Simulation summary

| compound | symmetry | case | theory | remark | result |
|---|---|---|---|---|---|
| monoclinic Ni3Fe5Mn2 | P2/m | neutral antisite Ni on the Mn sublattice (NiMn), calculated in a cell of 40 atoms | r²SCAN | - | mean outward displacement of first-shell atoms from the defect site -0.025 Å; maximum change in position of a host atom 0.084 Å |
| trigonal BiInAu | P3m1 | Zn on the In site (ZnIn) (site 1 of 3), substituted fraction x = 1/12 | HSE06 | doubtful: it includes the strain energy of another functional's geometry | substitutional energy 0.18 eV |
| tetragonal Au2RhSc(100) | I4/mmm | 3.9 Å thick film | HSE06 | doubtful: it includes the strain energy of another functional's geometry | surface energy 1.47 J/m^2 |
| trigonal Al6Cu2CoRh | P3m1 | Fe on the Al site (FeAl) (next to 6 Al, 1 Co, 1 Cu and 3 Rh), substituted fraction x = 1/18 | GGA-PBEsol | - | substitutional energy 1.97 eV |
| Ba3In4Ge2 | C2/m | - | PET-OMat-S (machine-learned potential) | - | lowest zone-center optical phonon frequency (negative if imaginary) 28.22 1/cm |
| rhombohedral SnPdSe2 | R-3m | - | r²SCAN | - | mean density of states in a window of roughly ±0.2 eV centred on EF 0.584 states/eV per atom; mean Fermi speed 6.841 10⁵ m/s |
| triclinic Bi2MnTe4 | P-1 | neutral Bi-site vacancy (VBi) (7-fold site), 28-atom supercell, elemental reference states | HSE06 | not the ground state; doubtful: it includes the strain energy of another functional's geometry | ΔEf 2.55 eV |
| orthorhombic TaBa5N4F2 | Amm2 | neutral Ba-site vacancy (VBa) (4-fold site), calculated in a cell of 36 atoms | r²SCAN+SOC | - | mean density of states in a window of roughly ±0.4 eV centred on EF 0.130 states/eV per atom |
| tetragonal Ir4Fe4Cr | I4/mmm | - | r²SCAN | doubtful: the cell and its end members may not have kept one structure | ΔH_mix relative to Fe5Ir4 (I4/mmm) and Cr5Ir4 (I4/mmm) -87.80 meV atom⁻¹ |
| orthorhombic Pd4Pt3Hf(010) | Immm | 6.0 Å thick film | HSE06 | - | E_vac − EF 4.78 eV |
| ScCo4Al8 | I4/mmm | neutral Al-on-Co antisite, 26-atom cell | r²SCAN | - | mean outward displacement of first-shell atoms from the defect site 0.070 Å; maximum change in position of a host atom 0.149 Å |
| rhombohedral InSbGeTe4 | R3m | - | r²SCAN+rVV10 | doubtful: the gap is so narrow that the bands may be inverted | CBM effective mass 0.17 m0 |
| tetragonal Pt2ScSi2(100) | P4/nmm | 7.7 Å thick film | GGA-PBEsol | - | calculated energy gap 0.00 eV |
| monoclinic potassium hexabromoosmate(001) | C2/m | 5.9 Å thick film | vdW-DF-C09 | - | E_vac − EF 4.99 eV |
| monoclinic Sr2N2Cl(010) | C2/c | 8.1 Å thick film | vdW-DF3-opt2 | doubtful: it includes the strain energy of another functional's geometry | surface energy 0.80 J/m^2 |
| tetragonal Al5CuRu4 | P4/mmm | - | LDA | doubtful: it includes the strain energy of another functional's geometry | formation enthalpy -0.58 eV/atom |
| rhombohedral ordered Ir3Te7.5Se0.5 | R-3 | closely spaced impurity pair | PET-MAD-S 1.6 (machine-learned potential) | - | energy of the pair relative to the two isolated defects 0.103 eV |
| tetragonal BiNiO4 | I41md | - | GGA-PBEsol | - | mean density of states in a window of roughly ±0.4 eV centred on EF 0.361 states/eV per atom; spin polarization around the Fermi energy -32.35 %; maximum atom-resolved spin moment 0.647 Bohr magnetons |
| monoclinic CdZnMg2S4 | Cm | - | r²SCAN | - | orientationally averaged effective hole mass (harmonic average) 0.652 m0; ΔH_mix relative to MgCdS2 (Cm) and MgZnS2 (Cm) 2.580 meV atom⁻¹ |
| RuPt8 | I4/mmm | Pd substituting for Pt (next to 10 Pt and 2 Ru), 1 in 24 | r²SCAN | - | unit cell dimension a 8.346 Å; cell length c 3.895 Å; ⟨dNN⟩ (dopant site, 12-fold coordination) 2.763 Å; change in cell volume per atom -0.133 % |
| hexagonal Ir3Mn(11-20) | P-6m2 | 5.4 Å thick film | GGA-PBEsol | doubtful | E_vac − EF 4.84 eV |
| YZr4N4 | I4/m | P substituting for N, 1 in 16 | r²SCAN | - | mean density of states in a window of roughly ±0.4 eV centred on EF 0.336 states/eV per atom |
| TiPd2Au4 | C2/m | - | PET-OMAD-S (machine-learned potential) | without LO-TO splitting | top zone-centre optical mode 231 1/cm |
| monoclinic Zn2Hg2S3Se | Cm | Bi on the Se site (BiSe), substituted fraction x = 1/4 | BLYP | doubtful | net spin magnetization integrated over the cell 0.180 Bohr magnetons; maximum atom-resolved spin moment 0.076 Bohr magnetons |